DFT results

beta-SnF₂ was studied in r²SCAN, where its CBM effective mass equals 0.65 m_0. Ag3AuCl4 (space group P-43m) was studied in PBE, where its CBM effective mass equals 0.25 m_0.